Computed values

rev-vdW-DF2 gives the AlCl3F adsorbate on the Al/Ir-terminated IrAl(110) facet (remark: some starts fell apart, so it may be short-lived) a shortest bond from adsorbate Cl to surface Ir of 2.60 Å, a shortest bond from adsorbate F to surface Al of 1.95 Å, a longest Al-Cl bond length within the adsorbate of 2.18 Å and a Al-F bond length within the adsorbate of 1.74 Å. rev-vdW-DF2 gives atomic Cl adsorbed on Ir(111) precovered with 7.8 CO per nm² (1.03 nm² cell) (remark: the layer rearranges into a higher form than its reference, and a lower one may exist) a shortest bond from adsorbate Cl to surface Ir of 2.47 Å.